First-principles data

## Co₂PtNi (Pmmm)
r2SCAN results
near-Fermi-level density of states (DOS, window half-width ≈ 0.2 eV): 0.781 states/eV per atom
mean Fermi velocity ⟨v_F⟩: 3.491 10⁵ m/s
spin polarisation in the vicinity of the Fermi level: -63.26 %
maximum site-projected spin moment: 2.008 Bohr magnetons

## HoAs (Fm-3m)
PBEsol results
near-Fermi-level density of states (DOS, window half-width ≈ 0.2 eV): 8.614 states/eV per atom
mean Fermi velocity ⟨v_F⟩: 0.300 10⁵ m/s
spin polarisation in the vicinity of the Fermi level: -97.27 %
maximum site-projected spin moment: 3.719 Bohr magnetons

## Re₃B (Cmcm)
PBE results
near-Fermi-level density of states (DOS, window half-width ≈ 0.2 eV): 0.556 states/eV per atom

## ZrTiP₂Cl₂, freestanding sheet
PBE results
remark: doubtful
near-Fermi-level density of states (DOS, window half-width ≈ 0.2 eV): 0.119 states/eV per atom

## Ti₃Ir₃GeSi₂ (P-62m)
LDA results
near-Fermi-level density of states (DOS, window half-width ≈ 0.2 eV): 0.674 states/eV per atom

## fluorite-type PtSn₂, -2.4% isotropic strain within the (001) plane
r2SCAN results
near-Fermi-level density of states (DOS, window half-width ≈ 0.2 eV): 0.298 states/eV per atom
mean Fermi velocity ⟨v_F⟩: 9.460 10⁵ m/s

## CoGe₂ (P-3m1), pressurized to 4 GPa
r2SCAN+rVV10 results
near-Fermi-level density of states (DOS, window half-width ≈ 0.2 eV): 0.571 states/eV per atom
mean Fermi velocity ⟨v_F⟩: 4.196 10⁵ m/s

## rock-salt TaC (Fm-3m)
WC results
near-Fermi-level density of states (DOS, window half-width ≈ 0.2 eV): 0.312 states/eV per atom
mean Fermi velocity ⟨v_F⟩: 9.618 10⁵ m/s

## Sr₂TiRuO₆ (I4/m)
r2SCAN results
remark: doubtful: the cells may be in different spin or electronic states, so their differences needn't come from the stated change
near-Fermi-level density of states (DOS, window half-width ≈ 0.2 eV): 0.218 states/eV per atom

## PtRu₂CoSi₄ (Pm)
MS2 results
near-Fermi-level density of states (DOS, window half-width ≈ 0.2 eV): 0.200 states/eV per atom
spin polarisation in the vicinity of the Fermi level: 11.20 %
maximum site-projected spin moment: 0.468 Bohr magnetons

## rock-salt InP (Fm-3m)
LDA results
near-Fermi-level density of states (DOS, window half-width ≈ 0.2 eV): 0.535 states/eV per atom
mean Fermi velocity ⟨v_F⟩: 7.492 10⁵ m/s

## CuSe (P6₃mc)
revPBE results
near-Fermi-level density of states (DOS, window half-width ≈ 0.2 eV): 0.729 states/eV per atom
mean Fermi velocity ⟨v_F⟩: 4.841 10⁵ m/s